Calculated properties

According to scalar-relativistic LDA, an isolated pair of neutral B and Ga atoms (lowest electronic state found, head-on collision, by centre-of-mass energy) (remark: not checked against measurements) has an internuclear separation at closest approach for E = 1000 eV of 0.3317 angstrom and an internuclear separation at closest approach for E = 3000 eV of 0.2028 angstrom.

At the scalar-relativistic CCSD(T) level, a pair of neutral Sc and Br atoms in vacuum (lowest-lying state found, central collision (b = 0), energy in the centre-of-mass frame) (remark: not checked against measurements; less sure, as one determinant describes the pair poorly) shows an internuclear separation at closest approach for E = 100 eV of 1.054 angstrom.